r²SCAN molecular dynamics gives the Al recoil in AlF3 (α-AlF3 structure, struck atom bonded to 6 F, 176-atom cell, T = 0 K, recoil along [1 -0.81 -0.19 0.09] (four-index hexagonal axes), 38° off the nearest bond vector, passing 1.0 Å from the F atom 3.4 Å ahead) (remark: not checked against measurements; from the kinematics of one head-on collision with a free atom) a minimum incident H ion energy to transfer the threshold displacement energy (any surviving defect) of 295 eV, a minimum incident He ion energy to transfer the threshold displacement energy (any surviving defect) of 91.1 eV, a minimum incident B ion energy to transfer the threshold displacement energy (any surviving defect) of 50.2 eV, a minimum incident F ion energy to transfer the threshold displacement energy (any surviving defect) of 42.3 eV, a minimum incident Ar ion energy to transfer the threshold displacement energy (any surviving defect) of 42.6 eV and a minimum incident As ion energy to transfer the threshold displacement energy (any surviving defect) of 52.7 eV.
r²SCAN molecular dynamics gives the Sb recoil in Sb2Te3 (tetradymite, 6 Te neighbours, 140 atoms, 0 K, r2SCAN+rVV10 lattice, kick ~3° from a bond line, directed away from the bonded atom, 3° off the nearest bond, θ = 127° from c, impact parameter 0.2 Å at the Te atom 3.2 Å downstream) (remark: not checked against measurements; from the kinematics of one head-on collision with a free atom) a minimum incident H ion energy to transfer the threshold displacement energy (any surviving defect) of 663 eV, a minimum incident He ion energy to transfer the threshold displacement energy (any surviving defect) of 175 eV, a minimum incident B ion energy to transfer the threshold displacement energy (any surviving defect) of 72.1 eV, a minimum incident F ion energy to transfer the threshold displacement energy (any surviving defect) of 46.3 eV, a minimum incident Ar ion energy to transfer the threshold displacement energy (any surviving defect) of 29.0 eV and a minimum incident As ion energy to transfer the threshold displacement energy (any surviving defect) of 22.9 eV.
r²SCAN molecular dynamics predicts that the As recoil in cubic AlAs [No. 216] (PKA bonded to 4 Al, 144-atom supercell, 0 K, recoil along [-0.08 -1 -0.75], 33° from the direction to a bonded neighbor, impact parameter 0.6 Å relative to the As atom 4.0 Å ahead) (remark: not checked against measurements; from the kinematics of one head-on collision with a free atom) has a minimum incident H ion energy to transfer the threshold displacement energy (any surviving defect) of 855 eV, a minimum incident He ion energy to transfer the threshold displacement energy (any surviving defect) of 233 eV, a minimum incident B ion energy to transfer the threshold displacement energy (any surviving defect) of 102 eV, a minimum incident F ion energy to transfer the threshold displacement energy (any surviving defect) of 69.4 eV, a minimum incident Ar ion energy to transfer the threshold displacement energy (any surviving defect) of 49.4 eV and a minimum incident As ion energy to transfer the threshold displacement energy (any surviving defect) of 44.8 eV.
r²SCAN molecular dynamics gives the As recoil in ordered In0.5Ga0.5As (zinc blende with CuAu ordering, recoil atom bonded to 2 Ga and 2 In, 144-atom cell, T = 0 K, recoil about 3° off [-1-1-1], 2° away from the closest nearest-neighbour bond direction, passing 0.1 Å from the In atom 2.6 Å ahead) (remark: not checked against measurements; from the kinematics of one head-on collision with a free atom) a minimum incident H ion energy to transfer the threshold displacement energy (any surviving defect) of 218 eV, a minimum incident He ion energy to transfer the threshold displacement energy (any surviving defect) of 59.2 eV, a minimum incident B ion energy to transfer the threshold displacement energy (any surviving defect) of 25.9 eV, a minimum incident F ion energy to transfer the threshold displacement energy (any surviving defect) of 17.7 eV, a minimum incident Ar ion energy to transfer the threshold displacement energy (any surviving defect) of 12.6 eV and a minimum incident As ion energy to transfer the threshold displacement energy (any surviving defect) of 11.4 eV.